PBEsol predicts that Mn substituting for Si at the Σ9 (221)[1-10] symmetric tilt grain boundary in fluorite CoSi2 (one solute atom per 1.27 nm²) (remark: not checked against measurements; the solute relaxes over 1 Å off that site) has an impurity segregation energy at the most favourable site with respect to a substitutional lattice site in bulk CoSi2 (negative = exothermic) of -1.15 eV.